Simulation summary

compound, system, theory, remark, result
a free-standing (100) film of 8 cation layers cut from tetragonal (P42/nmc) HfO2, "indexed on a 3.6 × 3.6 × 5.2 Å cell, 2×1 cell, bare", r2SCAN+rVV10, "this method missed its lab check; the film left that phase as it relaxed, and what it became depends on the search", "deviation of the cation interplanar spacing d_1,2 from its bulk value (planes indexed from the surface, averaged over the two film surfaces) -34.9 %; deviation of the cation interplanar spacing d_2,3 from its bulk value (planes indexed from the surface, averaged over the two film surfaces) 38.6 %; deviation of the cation interplanar spacing d_3,4 from its bulk value (planes indexed from the surface, averaged over the two film surfaces) -26.9 %; deviation of the cation interplanar spacing d_4,5 from its bulk value (planes indexed from the surface, averaged over the two film surfaces) 33.0 %"
unsupported 6-cation-layer (001) slab cleaved from ferroelectric o-Hf0.5Zr0.5O2 (Pca21), "polar axis c, Hf and Zr in alternate planes, with 2 × (O replaced by NH) on each face per 26 Å² cell, faces named by its polarization as cut", r2SCAN+rVV10, "not checked against measurements; the film left that phase as it relaxed, and what it became depends on the search", "Δd_1,2/d_bulk (cation layers counted from the positive-polarization face) 0.5 %; Δd_2,3/d_bulk (cation layers counted from the positive-polarization face) 4.1 %; Δd_3,4/d_bulk (cation layers counted from the positive-polarization face) 3.7 %; Δd_4,5/d_bulk (cation layers counted from the positive-polarization face) 4.1 %; Δd_5,6/d_bulk (cation layers counted from the positive-polarization face) 0.5 %"